DFT results

We ran rVV10 on NdHI2 in P63/mmc (+2.25% shear strain between [11-20] and [0001]) and found that its average nearest-neighbor distance is 2.817 angstrom.
When chalcopyrite CuTlTe$_2$ ((001) plane strained biaxially by -1.5%, remaining dimensions unchanged) is calculated with r2SCAN meta-GGA, the average nearest-neighbor distance is 2.634 angstrom, the shortest Te–X distance (X in the first shell) is 2.551 angstrom and the first-shell Te bond distance (max.) is 2.551 angstrom.
We ran r2SCAN meta-GGA on ZrAgGa in P-6m2 (on the lattice of ZrAgAl) and found that its average nearest-neighbor distance is 2.750 angstrom and its average Ga-site bond length (3 nearest neighbors) is 2.601 angstrom.
We ran r2SCAN meta-GGA on Co$_2$AlSi in #225 ((110) plane strained biaxially by +1.6%, remaining dimensions unchanged) and found that its average nearest-neighbor distance is 2.423 angstrom, its shortest Co–X distance (X in the first shell) is 2.422 angstrom and its first-shell Co bond distance (max.) is 2.453 angstrom.
When PdSi$_2$ in #225 (lattice fixed to that of PdAl$_2$) is calculated with r2SCAN meta-GGA, the average nearest-neighbor distance is 2.555 angstrom and the average Si-site bond length (4 nearest neighbors) is 2.555 angstrom.
When ordered Ca$_2$NCl$_{0.5}$I$_{0.5}$ in #187 (ε = -3% along [11-20], all other strain components zero) is calculated with HSE06 hybrid DFT, the average nearest-neighbor distance is 2.593 angstrom, the shortest Ca–X distance (X in the first shell) is 2.422 angstrom and the first-shell Ca bond distance (max.) is 2.475 angstrom.
When Ti$_2$Cd in #139 (lattice fixed to that of Ti$_2$Ir) is calculated with r2SCAN meta-GGA, the average nearest-neighbor distance is 2.677 angstrom and the average Cd-site bond length (8 nearest neighbors) is 2.739 angstrom.
When ordered In$_{0.5}$Ga$_{0.5}$S$_{0.5}$Te$_{0.5}$ in #6 ((001) plane strained biaxially by +2%, remaining dimensions unchanged) is calculated with DFT (PBEsol), the average nearest-neighbor distance is 2.540 angstrom, the shortest S–X distance (X in the first shell) is 2.335 angstrom and the first-shell S bond distance (max.) is 2.576 angstrom.